{"formula": "Ba₂ZnIn₃", "sg": "Cm, monoclinic", "case": "cell parameters taken from Ba₂MgIn₃", "xc": "HSE06", "DOS near E_F (about ±0.2 eV) [states/eV per atom]": 0.399}
{"formula": "Mg₃Pt₂Au", "sg": "P4/mmm, tetragonal", "case": "+0.75% equibiaxial strain in (110)", "xc": "HSE06", "DOS near E_F (about ±0.2 eV) [states/eV per atom]": 0.213, "strain-induced change in total energy [meV atom⁻¹]": 1.052, "mean in-plane stress σ_∥ (positive = tensile) [GPa]": 1.110}